DFT results

compound  symmetry  system  method  remark  result
Rb₃HCl₂  P3̄m1  (101̄0) surface plane, 11.7 Å film  r²SCAN  -  electron affinity 0.6 eV
Ru₂SrO₆  P3̄1m  (101̄1) surface plane, 6.8 Å film  HSEsol  doubtful: it includes the strain energy of another functional's geometry  surface energy 0.4 J/m²
Ti₂C  -  (100) film, about 10 Å thick, with Zr for the outermost Ti  HSE06  -  calculated band gap 0.0 eV
RhLaSb₂  P4/nmm  (1 0 1) surface plane, 12.0 Å film  MS-B86bl  -  work function 4.0 eV
stannite CuZn2InS4  I-42m  (100) surface, 8.1 Å film  HSE06  -  calculated smallest direct gap 2.531 eV
Au₂Ti  I4/mmm  substitutional Rh impurity at the Au site, 1 in 18  r²SCAN  -  substitution energy -0.7 eV
Al₂Rh  P6̄2m  (101̄0) surface plane, 12.3 Å film  HSE06  -  calculated band gap 0.0 eV
HfTa2TiSe8  Cm  -  LDA  doubtful: it includes the strain energy of another functional's geometry  formation energy -1.0 eV per atom
NiRu₄Ge₅  C2/m  -  PBEsol  -  density of states within about 0.4 eV of the Fermi level 0.542 states/eV per atom
CdHgZn8S2Te8  Cm  -  r²SCAN0  -  calculated band gap 1.7 eV
WSrO₄  P2/c  (0 1 0) surface plane, 11.6 Å film  HISS  -  ionization energy 8.7 eV
KZnB3O6  P-1  neutral O vacancy (site 6 of 6), 44-atom cell, from the pure elements  r²SCAN  -  formation energy 6.2 eV
Mo₃Ta₃C₄N₂  P2  -  r²SCAN  -  density 11.73 g/cm³; mean distance to the nearest neighbour 2.201 Å; lattice constant a 4.099 Å; lattice constant b 5.095 Å; lattice constant c 6.411 Å; β of the conventional cell 106.6 °
NbTi₄CN₄  R3̄m  substitutional P impurity at the N site (next to 6 Ti), 25% P  optB88-vdW  -  density of states within about 0.4 eV of the Fermi level 0.460 states/eV per atom
Pd₃SrP  C2/m  substitutional Au impurity at the Pd site (12-fold site), 1 in 18  WC  -  density of states within about 0.4 eV of the Fermi level 0.407 states/eV per atom
Ga2Al2P3As  Pm  neutral Al vacancy (next to 2 As and 2 P), 32-atom cell, from the pure elements  PBEsol  -  formation energy 4.1 eV